Simulation summary

At the r2SCAN level, Pd2GeAs [Pmc21, no. 26] shows a bandwidth of hyperbolic dispersion of 0.00 eV and an absorptive part ε_2 of the interband dielectric function averaged from 800 to 2500 nm of 46. At the r2SCAN level, Y2CuGe6 [Amm2] shows a bandwidth of hyperbolic dispersion of 0.00 eV and an absorptive part ε_2 of the interband dielectric function averaged from 800 to 2500 nm of 51.